DFT results

Compound & Case & Theory & Remark & Nuclear quadrupole coupling constant C_Q of ¹⁷O [MHz] & η (EFG) \\
\hline
a-InGaZnO4 model prepared by cooling at 3 K/ps & O atom (bonded to 1 In, 1 Ga and 1 Zn; to 2 In, 1 Ga and 1 Zn without the defect; 3.58 Å from the defect) at interstitial H (charge -1; as a hydroxyl; nearest metals Ga at 2.4 Å, In at 2.6 Å, Ga at 2.7 Å, Ga at 2.9 Å and Zn at 3.1 Å) & r²SCAN & such values missed their lab check; a learned potential made the glass; metals trap two of the electrons, and in HSE06 such forms are almost never as stable as charge +1 & 5.09 & 0.09 \\